First-principles data

We ran DFT (r2SCAN) on AlZn$_{3}$Cu$_{4}$ [No. 139] and found that its mean Bader basin volume (Cu) is 13.9 Å³, its mean Bader basin volume (Zn) is 12.3 Å³ and its mean Bader basin volume (Al) is 8.0 Å³.

When Pd$_{4}$CaSr$_{2}$As$_{3}$ [No. 115] is calculated with DFT (r2SCAN), the field gradient Vzz (Sr) is 2.57 ×10²¹ V/m², the field gradient's asymmetry (Sr) is 0.22, the quadrupole coupling size (Sr) is 18.9 MHz, the highest NQR line (Sr) is 3.14 MHz, the field gradient Vzz (Ca) is 3.52 ×10²¹ V/m² and the field gradient's asymmetry (Ca) is 0.00.

We ran hybrid DFT (HSE06) on AgMnIn2Se4 [Fmm2] and found that its calculated band gap is 0.0 eV.

We ran DFT (r2SCAN) on Nb2Rh3Pd3 [Pmmm] and found that its volume is 15 Å³ per atom.

When ZnNiO(AsO4) [Pnma] is calculated with r2SCAN+U shifted to the HSE06 gap, the calculated onset above band gap is 0.43 eV, the onset of direct absorption at 10 per μm is 2.75 eV, the direct absorption at 589 nm is 0.094 per μm and the efficiency of an ideal solar cell 0.5 μm thick by direct absorption is 13.9 %.

When Nb$_{4}$BaO$_{6}$ [No. 123] is calculated with DFT (r2SCAN), the interband ε2 (0.5 eV) is 5.9, the interband ε2 (0.75 eV) is 4.9, the interband ε2 (1 eV) is 5.3, the interband ε2 (1.25 eV) is 9.4, the interband ε2 (1.5 eV) is 10 and the interband ε2 (2 eV) is 14.

When TaTlO$_{3}$ [No. 163] is calculated with r2SCAN+rVV10, the mean Bader basin volume (Tl) is 29.1 Å³, the mean Bader basin volume (Ta) is 9.1 Å³ and the mean Bader basin volume (O) is 14.9 Å³.

We ran DFT (r2SCAN) on Ag$_{5}$Se$_{2}$S [No. 44] and found that its reflectance (450 nm) is 25 %, its reflectance (550 nm) is 26 %, its reflectance (633 nm) is 23 % and its reflectance (650 nm) is 22 %.

We ran hybrid DFT (HSE06) on Fe$_{2}$Rb$_{3}$Cl$_{9}$ [No. 164] and found that its calculated least direct gap is 3.01 eV.

When Rb$_{2}$Fr$_{3}$Br$_{5}$ [No. 12] is calculated with r2SCAN+rVV10, the electrons per atom (filled shells, Rb 4p) is 6.0, the band centre from the valence band top (filled shells, Rb 4p) is -8.77 eV, the electrons per atom (filled shells, Br 4p) is 5.8 and the band centre from the valence band top (filled shells, Br 4p) is -0.31 eV.

When Hf2Ni2Sb [P4/mbm] is calculated with DFT (r2SCAN), the mean Bader charge (Hf) is 1.56 e, the mean Bader charge (Ni) is -1.16 e and the mean Bader charge (Sb) is -0.79 e.

When IrPd$_{2}$Se$_{6}$ [No. 12] is calculated with r2SCAN+rVV10, the shear modulus is 31.6 GPa, the Young's modulus is 81.6 GPa, the Poisson ratio is 0.29, the density is 8.14 g/cm³, the hydrostatic bulk modulus is 57.9 GPa and the universal anisotropy index is 1.7.

When Sc2Ga3Al [Fmmm] is calculated with DFT (r2SCAN), the unscreened plasma energy of free electrons is 4.39 eV, the least unscreened plasma energy over polarisations is 3.86 eV, the lowest plasmon is 15.00 eV, the sunlight absorbed by an opaque piece is 43 %, the daylight through a 10 nm film is 21 % and the width of hyperbolic range is 0.00 eV.

We ran r2SCAN+rVV10 on NaAg2TcF8 [P2/m] and found that its mean Bader charge (Na) is 0.91 e, its mean Bader charge (Ag) is 1.05 e, its mean Bader charge (Tc) is 2.42 e and its mean Bader charge (F) is -0.68 e.

We ran DFT (r2SCAN) on Ti2Pt9Au [P4/mmm] and found that its nearest neighbours (Ti–Pt) is 2.67 Å, its nearest neighbours (Pt–Pt) is 2.74 Å and its nearest neighbours (Pt–Au) is 2.78 Å.

When FeMo$_{8}$ [No. 139] is calculated with r2SCAN+SOC, the magnetic anisotropy constant is 0.75 MJ/m³ and the magnetic anisotropy energy is 0.64 meV per magnetic atom.

When Ag$_{3}$PtMg$_{4}$ [No. 123] is calculated with DFT (r2SCAN) (remark: metallic, and in good metals electrons carry most of the heat), the bulk over shear modulus is 2.41, the longitudinal sound speed is 4.17 km/s, the transverse sound speed is 2.15 km/s, the mean sound speed is 2.41 km/s, the Debye temperature is 278 K and the minimum lattice thermal conductivity is 0.70 W/(m K).

We ran hybrid DFT (HSE06) on Sn$_{2}$Au$_{7}$Ag$_{3}$ [No. 10] and found that its calculated band gap is 0.0 eV.

We ran DFT (r2SCAN) on NiFe$_{4}$Ti$_{5}$ [No. 123] and found that its mean Bader charge (Ti) is 1.27 e, its mean Bader charge (Fe) is -1.27 e and its mean Bader charge (Ni) is -1.26 e.

When TbS2 [P21/c] is calculated with r2SCAN shifted to the HSE06 gap (remark: 4f levels left out), the calculated onset above band gap is 1.62 eV, the onset of direct absorption at 10 per μm is 2.81 eV, the direct absorption at 589 nm is 0.064 per μm and the efficiency of an ideal solar cell 0.5 μm thick by direct absorption is 3.9 %.

We ran r2SCAN+U+rVV10 on VO(HPO$_{4}$)·4H$_{2}$O [No. 2] and found that its energy above hull is 3 meV/atom and its density is 2.34 g/cm³.

When NpLuO$_{4}$ [No. 123] is calculated with DFT (r2SCAN), the energy above hull is 47 meV/atom, the cohesive energy is 6.92 eV/atom, the density is 10.78 g/cm³ and the formation energy with spin-orbit coupling is -3.600 eV/atom.

We ran DFT (r2SCAN) on PtMn$_{3}$Nb$_{2}$ [No. 166] and found that its resistivity times mean free path along worst axis is 23.9 ×10⁻¹⁶ Ω m².

We ran r2SCAN+rVV10 on AuCs$_{4}$I$_{2}$Br [No. 10] and found that its electrons per atom (filled shells, Cs 5p) is 6.0, its band centre from the valence band top (filled shells, Cs 5p) is -7.30 eV, its electrons per atom (filled shells, Au 5d) is 10, its band centre from the valence band top (filled shells, Au 5d) is -1.06 eV, its electrons per atom (filled shells, I 5p) is 5.7 and its band centre from the valence band top (filled shells, I 5p) is -0.79 eV.